With TASK, we obtain for CuTlO2 (R-3m) a mean density of states in a window of roughly ±0.2 eV centred on EF of 0.617 states/eV per atom and a mean magnitude of the group velocity on the Fermi surface of 1.358 10⁵ m/s. With HSE06, we obtain for MnIrCoGe (#216) (at 6 GPa) a mean density of states in a window of roughly ±0.2 eV centred on EF of 0.221 states/eV per atom, a spin polarization near the Fermi level of 51.59 % and a maximum local spin moment of 3.810 Bohr magnetons. Calculations on Gd5AsSb4 (#139) (on the lattice of Y5AsSb4) with PBEsol+U yield a mean density of states in a window of roughly ±0.2 eV centred on EF of 0.153 states/eV per atom, a spin polarization near the Fermi level of 9.81 % and a maximum local spin moment of 7.067 Bohr magnetons. With LDA, we obtain for Mo2Co3Ni (P-6m2) a mean density of states in a window of roughly ±0.2 eV centred on EF of 1.314 states/eV per atom, a spin polarization near the Fermi level of -24.05 % and a maximum local spin moment of 0.912 Bohr magnetons. Calculations on PdNi2Sn (P4/mmm) with LDA (VWN) (remark: doubtful: the average over energy may be far from the value at the Fermi level itself, and can even change the other way) yield a mean density of states in a window of roughly ±0.2 eV centred on EF of 0.595 states/eV per atom. Calculations on Ti2Zr2N3 (#12) with HISS yield a mean density of states in a window of roughly ±0.2 eV centred on EF of 0.275 states/eV per atom. With SCAN, we obtain for GeSi3 (#148) (-0.5% uniaxial strain along [0001]) a mean density of states in a window of roughly ±0.2 eV centred on EF of 0.071 states/eV per atom. With SCAN, we obtain for D022 TaNi3 (#139) a mean density of states in a window of roughly ±0.2 eV centred on EF of 0.358 states/eV per atom and a mean magnitude of the group velocity on the Fermi surface of 4.573 10⁵ m/s. Calculations on Ta3CuZn2 (P4/mmm) with r2SCAN yield a mean density of states in a window of roughly ±0.2 eV centred on EF of 0.488 states/eV per atom. Calculations on BaPtS (#194) with mTASK yield a mean density of states in a window of roughly ±0.2 eV centred on EF of 0.047 states/eV per atom. Calculations on Sc4SnC2Se (#187) with LDA yield a mean density of states in a window of roughly ±0.2 eV centred on EF of 0.267 states/eV per atom. With SCAN, we obtain for VTiWSi6 (#3) a mean density of states in a window of roughly ±0.2 eV centred on EF of 0.379 states/eV per atom.